r²SCAN+rVV10 gives the HfO2(001) [P4_2/nmc]/AlAs(100) [F-43m] interface a W_sep of 1.48 J/m², a shortest film–substrate distance of 1.79 Å and a potential step due to the interface dipole of -1.57 eV. r²SCAN+rVV10 gives the La2O3(0001) [P-3m1]/SrGd2O4(001) [Pnma] interface a W_sep of 1.17 J/m², a shortest film–substrate distance of 2.30 Å and a potential step due to the interface dipole of 0.154 eV. r²SCAN+rVV10 with HSE06 band edges gives the CaF2(110) [Fm-3m]/KLaO2(10-14) [R-3m] heterojunction, coincidence cell 2 an Ev(CaF2) - Ev(KLaO2) of -3.41 eV and an Ec(CaF2) - Ec(KLaO2) of 0.957 eV. r²SCAN+rVV10 with HSE06 band edges gives In(110) [I4/mmm]/GaP(110) [F-43m], coincidence cell 2 (remark: this method failed a lab check: a barrier's change between two metals on one substrate) an n-type SBH of 1.41 eV and a p-type SBH of 0.800 eV. Experimentally, In on GaP has a Schottky barrier for holes of 1.04 eV ((110) face, laterally homogeneous, image-force corrected, I/V). r²SCAN+rVV10 gives the NdCd(110) [Pm-3m]/BN(0001) [P6_3/mmc] interface (remark: this method failed a lab check: work of separation) a W_sep of 0.313 J/m². r²SCAN+rVV10 with HSE06 band edges gives the Ru(10-11)–single-layer PtTe2 interface (remark: the sheet didn't stay whole; this method failed a lab check: a barrier's change between two contacts, against spectra) an n-type SBH of 1.05 eV and a p-type SBH of -0.396 eV. r²SCAN gives Ru on amorphous Al2O3 (remark: a learned potential made the glass; this method failed a lab check: effective work function on HfO₂) an effective work function of 4.54 eV. r²SCAN+rVV10 with HSE06 band edges predicts that the BaO(100) [Fm-3m]/Bi2TeO5(100) [Aem2] heterojunction has an Ev(BaO) - Ev(Bi2TeO5) of 0.427 eV and an Ec(BaO) - Ec(Bi2TeO5) of 0.567 eV. r²SCAN+rVV10 with HSE06 band edges gives I4/mmm In(110) on Pmn21 AgCd2GaS4(100) (remark: this method failed a lab check: a barrier's change between two metals on one substrate) an n-type SBH of 0.581 eV and a p-type SBH of 1.64 eV. HSE gives tetragonal Sr3Cd2Sb2F4 (space group No. 139) a calculated band gap of 1.67 eV. r²SCAN+rVV10 gives the Pd5B2(100) [C2/c]/SnO2(100) [P4_2/mnm] interface, coincidence cell 2 a shortest film–substrate distance of 1.31 Å and a potential step due to the interface dipole of -1.36 eV. RPBE gives the trigonal MgBe2N2 (10-11) surface (space group No. 164) an E_ads(H) from RPBE of 1.77 eV. r²SCAN+rVV10 gives Im-3m Na(111) on R-3m CdCl2(0001) a shortest film–substrate distance of 2.75 Å and a potential step due to the interface dipole of -1.22 eV. r²SCAN+rVV10 predicts that the TiN(100) [Fm-3m]/Ni3P(110) [I-4] interface has a W_sep of 2.48 J/m², a shortest film–substrate distance of 1.96 Å and a work function difference (TiN minus Ni3P) of -2.04 eV. r²SCAN+rVV10 predicts that Cmc21 SrBi2Ta2O9(100) on P63/mmc CuAlO2(10-10) has a W_sep of 0.669 J/m², a shortest film–substrate distance of 1.87 Å and a potential step due to the interface dipole of 0.606 eV. r²SCAN+rVV10 with HSE06 band edges predicts that the LiBr(100) [Fm-3m]/Ga2O3(100) [C2/m] heterojunction has an Ev(LiBr) - Ev(Ga2O3) of 1.09 eV and an Ec(LiBr) - Ec(Ga2O3) of 3.06 eV.